Simulation summary

YLuVAsO8 (space group I-4m2, No. 119) by mBEEF → orientationally averaged effective hole mass (harmonic average) 4.341 m_0, ΔE_mix vs. I-4m2 Y2VAsO8 and I-4m2 Lu2VAsO8 6.927 meV/atom
Hg3As2Br2 (space group P-1, No. 2) by HSE06+D3 → volume per atom 31.1 Å³ per atom